DFT results

1. cesium tin lead selenide Cs$_2$SnPbSe$_6$ [P1, No. 1]: HSE (remark: doubtful: it relaxed to a cell whose proportions differ from the given one's by over 8%) V/N 38.1 A^3/atom
2. Ta-Mo compound Ta$_2$Mo [P4/mmm, No. 123]: r²SCAN V/N 17.1 A^3/atom
3. Ba$_6$As$_4$BiSb [P31m, No. 157]: HSE V/N 38.9 A^3/atom
4. NbPt4Pd2 [C2/m]: GGA-PBEsol V/N 15.1 A^3/atom
5. Ti-V-Pd-Au compound Ti$_4$V$_2$PdAu [Pm, No. 6]: PET-OMAD-S (machine-learned potential) V/N 15.0 A^3/atom
6. Al$_2$SiTe [I$\bar{4}$2d, No. 122]: HSE V/N 26.3 A^3/atom
7. Sr-Ag-Zn compound SrAg$_2$Zn [R$\bar{3}$m, No. 166]: GGA-PBEsol V/N 23.4 A^3/atom
8. Cd$_2$HgS$_2$Te [Imm2, No. 44]: GGA-PBEsol V/N 27.7 A^3/atom